O dangling bond (backed by one Ge) with added H near the interface of GeO2 on Ge(001) (model 2), z = 4.3 Å into amorphous GeO2, with z = 0 at interface 2 | DFT (r2SCAN) (remark: one site in one model; a lower structure may be missing; includes a wider rearrangement of the stack; not checked against measurements) | binding energy (positive if bound) relative to interstitial H 3.8 Å into the amorphous GeO2 (Fermi level at the VBM of Ge) 1.83 eV | binding energy (positive if bound) relative to interstitial H 3.8 Å into the amorphous GeO2 (Fermi level at mid-gap of Ge) 1.69 eV | binding energy (positive if bound) relative to interstitial H 3.8 Å into the amorphous GeO2 (Fermi level at the CBM of Ge) 1.43 eV